First-principles data

second reaction intermediate in the oxidation of the Zn–S bond of a Zn(OH)(H₂O)₂-SH cluster (model of ZnS) by Br₂ in water, 3 further explicit waters, etchant at 1 mol/L, multistep oxidation; at this point: with the bond whole and no new group other than water on the metal after the oxidant has split / ωB97M-V/SMD//B3LYP-D4 / Wiberg bond index of the Zn–S bond to the leaving group: 0.36 / intrinsic atomic orbital (IAO) charge on the Zn center: 1.49 e / IAO charge on the leaving S: -0.60 e